First-principles data

At the hybrid DFT (HSE06) level, Sn on In's site next to Zn on Ga's site in InGaZnO4 (space group P2/m) (Ga and Zn ordered in rows, charge +1, spin 1/2, on the In site with 6 O at a mean 2.19 Å, about Cs symmetry, nucleus: In with 6 O at 2.15 to 2.25 Å, 3.14 Å from the atom with the most spin) (remark: the isotropic part lacks core polarization) shows a Fermi contact hyperfine parameter a of ¹¹⁵In of -13.4 MHz and a ¹¹⁵In anisotropic HF coupling A_aniso (A∥ = A_iso + 2A_aniso) of -0.42 MHz.
According to hybrid DFT (HSE06), N on O's site in bixbyite In2O3 (space group Ia-3) (charge +3, spin 1, about C1 symmetry, nucleus: In with 5 O at 2.09 to 2.19 Å, 2.62 Å from the atom with the most spin) (remark: the isotropic part lacks core polarization) has a Fermi contact hyperfine parameter a of ¹¹⁵In of -37.8 MHz and a ¹¹⁵In anisotropic HF coupling A_aniso (A∥ = A_iso + 2A_aniso) of 4.12 MHz.